| Crystal | Symmetry | System | Functional | Remark | Density of electronic states g(E) within roughly 0.2 eV on either side of the Fermi level [states/eV per atom] |
|---|---|---|---|---|---|
| TaWO4 | - | thin (100)-oriented layer, film thickness ca. 8 Å, Miller indices {001} referred to the underlying tetragonal lattice | r²SCAN | - | 0.311 |
| monoclinic BaSbAs | P21/m | - | r²SCAN+SOC | doubtful | 0.270 |
| hexagonal ZrPdAg | P63/mmc | (11-20) surface, film 9.4 angstroms in thickness | GGA-PBEsol | - | 0.851 |
| Sr2CaMg3 | - | thin (110)-oriented layer, around 9 Å in thickness, indices relative to the ordered structure's axes, outermost Ca exchanged for Y | GGA-PBEsol | - | 1.263 |